formula  case  theory  remark  result
wurtzite Ga0.75Sc0.25N with La on 8.33% of the cation sites  stress-free, one quasi-random Ga32Sc12La4N48 cell  r²SCAN+rVV10  -  crystal volume per cation-sublattice site 25.33 Å³; c/a axial ratio 1.571; mean u parameter 0.3877
the aqueous cleavage of the Zn-O bond of Zn(OH)(H2O)2-OGa(OH)2(H2O) (a cluster model of an oxide of In, Ga, Zn or Sn, such as IGZO or ITO) by acid hydrolysis with H3O⁺  3 further explicit waters, etchant at 1 mol/L, hydrolysis  PBE0-D3(BJ)/SMD//B3LYP-D4  this method missed its lab check; includes the metal's uptake of water; the metal may hold too few waters; forms with a further bridge, which can be much lower, were left out  complexation free energy at 25 °C (reactant complex minus separated reactants) -47.3 kJ/mol; G(TS) − ΣG(isolated reactants) for Zn–O bond cleavage at 25 °C -34.3 kJ/mol; Gibbs free energy change from the separated reactants to the product complex at 25 °C -36.7 kJ/mol
the reaction Si3H8* + Cl* → SiH3SiH2SiH2* + HCl* on Si-terminated Mo5Si3(110)  -  harmonic transition-state theory on r²SCAN+rVV10//rev-vdW-DF2  the same calculation in rev-vdW-DF2 missed its lab check on barriers; a bond is so stretched that an adsorbate may be little more than its pieces; only an estimate, as no saddle converged; a reactant or product has no intact minimum  log10(k_rev/s⁻¹) at 300 °C, per site at unit coverages 11.0
sapphire (Al2O3)  substitutional Ti impurity at the Al site  r2SCAN  this charge state isn't settled  nearest-neighbor Ti-O distance (charge state 0) 1.92 Å; displacement of Ti from the lattice site in charge state 0 0.06 Å; nearest-neighbor Ti-O distance (charge state -1) 2.03 Å; displacement of Ti from the lattice site in charge state -1 0.09 Å